We ran RPBE//rev-vdW-DF2 on Mo(cyclo[C(CHCH₃)CHCHCHCHCH])/Mo(110) (remark: the same calculation in rev-vdW-DF2 missed its lab check) and found that its formation energy w.r.t. Mo(s) + CH₄(g) + H₂(g) is 9.24 eV.
We ran ωB97M-V/SMD//B3LYP-D4 on the aqueous oxidation of the Si-Ge bond of SiH2(OH)-Ge(GeH3)3 (a cluster model of SiGe) by HO2⁻ (3 further explicit waters, etchant at 1 mol/L, multistep oxidation) (remark: this method missed its lab check; the change with temperature is unreliable; ωB97M-V's barriers for Ge and SiGe are far above those from measured etch rates) and found that its largest free energy barrier at 80 °C measured from the reactants or any preceding minimum is 31.1 kJ mol⁻¹ and its log10 of the reaction rate per bond in 1/s from the Eyring equation at 80 °C with 1 M etchant is 8.3.
When the reaction [C2H2N3]* + MoCl5 → Cl* + [C2H2N3]MoCl4 at a full inhibitor layer of 1,2,4-triazole (bound by triazole + OH* → C2H2N3* + H2O; 3.4 per nm²) on a-SiO₂ slab with 4.1 surface OH per nm² (A = 1.45 nm², P = 10 Pa) is calculated with transition-state theory on HSE06-D3(BJ)//r²SCAN+rVV10 (remark: not checked against measurements; one patch of a glass that a learned potential made; the slab has a lower form; with estimated vibrations), the log10 of the site-normalised net rate (s⁻¹) at 250 °C, parallel reactions not considered is -0.1, the log10 of the site-normalised net rate (s⁻¹) at 400 °C, parallel reactions not considered is -0.3 and the log10 of the site-normalised net rate (s⁻¹) at 550 °C, parallel reactions not considered is -0.5.
We ran transition-state theory on r²SCAN+rVV10 on a single Cu adatom at an A-type step on Cu(111) with Bi in every other edge site (remark: this method missed its lab check on barriers; the adatom is metastable, as it's lower once it enters or rearranges the surface; the added element's arrangement is assumed) and found that its on-terrace surface-diffusion hopping rate per path at 25 °C is 8.5e+10 s⁻¹.
When an O atom (neighbours Ga at 1.86 Å (which has 4 O), Ga at 1.92 Å (5 O), In at 2.14 Å (6 O)) in amorphous InGaO_x (In/Ga = 3/1) (melt-quench model no. 2, without defects, 1 eV smearing, energy calibration from the experimental ZnO peak position) is calculated with LAK with a full core hole on r²SCAN geometries (remark: not checked against measurements; a learned potential made the glass), the X-ray absorption cross-section σ at O K-edge peak 1 of 5 is 0.99 Mb, the O K-edge absorption cross section at the 2nd of 5 peaks is 0.77 Mb, the peak absorption cross section σ_peak at the oxygen K edge (3rd peak out of 5) is 0.63 Mb, the peak absorption cross section σ_peak at the oxygen K edge (4th peak out of 5) is 0.61 Mb and the peak absorption cross section σ_peak at the oxygen K edge (5th peak out of 5) is 0.43 Mb.
We ran HSE06 on Pca2_1 ZrO₂:Ce (12.5% of cation sites) with the dopants placed in successive adjacent cation planes perpendicular to the polar phase's c axis (no applied stress or strain, modeled with a Zr₂₈Ce₄O₆₄ cell) and found that its direction-averaged clamped-strain static permittivity is 28.2, its clamped static relative permittivity along a (long axis) is 22.9, its static dielectric constant along b at fixed strain is 29.0 and its static relative permittivity εr along the polar c-axis at constant strain is 32.7.
We ran r²SCAN + T-matrix and Boltzmann transport on the N_{O} defect in rutile germanium oxide (P4₂/mnm) (q = -1, n_def = 1 × 10²⁰ cm⁻³, no scattering by free carriers) (remark: this method missed its lab check on dopants that give free carriers; the defect's scattering is probably a little low) and found that its in-plane (⊥ c) lattice thermal conductivity at 300 K is 42.8 W m-1 K-1 and its c-axis lattice thermal conductivity κL at 300 K is 68.4 W m-1 K-1.
When Ag(100) + 12.0 Cl/nm² (adsorbed on the bare surface) (in-plane supercell area: 1.33 nm2) is calculated with r²SCAN+rVV10 (remark: a rebuilt layer, which a real surface needn't reach), the mean QTAIM (Bader) atomic charge of added Cl bonded to 4 Ag is -0.55 e and the mean Cl-Ag bond length for added Cl bonded to 4 Ag is 2.667 Å.
We ran r²SCAN + SOC on half-Heusler MgAuSn (F-43m) (r2SCAN structure) and found that its ρλ at constant λ is 12.7 ×10⁻¹⁶ Ω m².
We ran r²SCAN+rVV10 on the etch step *OH + *OH → *O + H2O(g) (H2O forming from OH and a neighbouring OH; once the site has reacted with 2 HCl) on bare tetragonal SrTiO3(001), SrO-ended (1.21 nm² cell) (remark: the saddle covers only a later part of the step) and found that its oxygen-hydrogen distance in the transition-state geometry, for the bond that forms is 1.16 Å, its r(O-H) at the TS, bond broken is 1.24 Å, its r(O-Ti) at the TS, bond broken is 5.67 Å, its O-Sr distance at the transition state, a bond that the reaction breaks, shorter of two is 2.67 Å, its O-Sr interatomic distance at the saddle point, longer of two bonds the reaction breaks is 4.29 Å and its lower bound on the magnitude of the transition-state imaginary frequency is 234 cm⁻¹.
When the Ir_{B} defect in hexagonal boron nitride (growth conditions chosen to minimise the dopant's formation energy, chemical potentials of 0 eV (Ir) and -1.77 eV (B) referenced to the elements) is calculated with r²SCAN+rVV10 with HSE06 band edges (remark: not converged with the cell's size; an unsure finite-size correction; not checked against measurements), the ΔEf(q = +2) with the Fermi energy at the VBM is 4.66 eV and the ΔEf(q = -3) with the Fermi energy at the VBM is 20.18 eV.
We ran r²SCAN+rVV10 on the reaction O-H* + HfI4 → O-HfI3* + HI on Cu₂O(100) model of the Cu native oxide, with 5.6 bridging OH sites per nm² (1.43 nm² periodic slab model) and found that its length of the new Hf-O bond in the product is 1.89 Å.
We ran RPBE on rescaled r²SCAN geometries on a free-standing 0.64 nm thick (0001) film of Ru (ruthenium metal) (P6₃/mmc) (3 layers of atoms, upper face decorated with ordered hydrogen adatoms (7.9 nm⁻²), J ∥ [11̄00], T = 300 K) (remark: not checked against measurements) and found that its ballistic Landauer conductance per unit width at μ − EF = -0.2 eV is 11.8 G₀/nm, its ballistic Landauer conductance per unit width at μ − EF = -0.1 eV is 12.0 G₀/nm, its ballistic Landauer conductance per unit width at μ − EF = +0.1 eV is 12.4 G₀/nm and its ballistic Landauer conductance per unit width at μ − EF = +0.2 eV is 12.7 G₀/nm.
We ran CCSD(T)//ωB97X-D3(BJ) on the gas-phase dissociative ionization e⁻ + ZnH(iPr) → Zn(iPr)⁺ + H + 2 e⁻ (remark: not checked against measurements) and found that its Eth (thermochemical, 0 K) is 10.03 eV.
When the gas-phase reaction AlMe2(NCO) → AlMe2 + NCO is calculated with PBE0-D3(BJ), the R(Al-N_LG) in the reactant, LG = leaving group is 1.783 Å, the summed Wiberg-Mayer bond order to the departing ligand is 0.75, the relaxed force constant of the breaking bond is 342 N/m, the q_Bader(leaving ligand) in the reactant is -0.87 e and the De (frozen fragment geometries) is 534 kJ mol⁻¹.
When a surface Al atom (bonded to 6 O, and to Al of the adsorbate; 3.1 Å below the adsorbate-free surface's top heavy atom) beside the adsorbed product of the step O-H* + (O)2AlCl* → (O)3Al* + HCl (earlier: AlCl3 monomer binds at O-H and loses Cl as HCl, then the grafted group loses Cl as HCl to another O-H) on hydroxyl-covered (0001) face of alpha-Al₂O₃ bearing 15.3 bridged OH groups per square nanometre (θ = 0.73 nm⁻²) is calculated with r²SCAN ΔSCF on r²SCAN+rVV10 geometries (remark: its lab check passed, but had no case like this; the product may have lower forms), the Al 2p3/2 CLS relative to the substrate component is 0.12 eV, the initial-state part of BE(Al 2p3/2) − BE(substrate Al 2p3/2) is 0.16 eV and the Al 2p3/2 XPS shift due to final-state effects, measured from the substrate's own peak is -0.04 eV.